compound & system & theory & remark & O K-edge onset energy (σ = 0.25 Mb) [eV] & E$_{centroid}$ (O K-edge XAS, 528–548 eV) [eV] & location of the 1st of 3 maxima in the O K-edge absorption cross-section [eV] & energy of the 2nd of 3 peaks in the O K-edge XANES [eV] & oxygen K-edge NEXAFS peak position (3rd peak out of 3) [eV] \\
\hline
am-In$_{2}$O$_{3}$ & O atom (neighbours In at 2.17 Å (which has 5 O), In at 2.18 Å (6 O), In at 2.25 Å (6 O), In at 2.31 Å (7 O)), undefected host, quenched structure no. 6, broadening width 1 eV, energies corrected to reproduce the experimental peak in ZnO & LAK with a full core hole on r²SCAN geometries & such values missed their lab check; a learned potential made the glass & 531.47 & 538.21 & 533.4 & 539.1 & 547.3 \\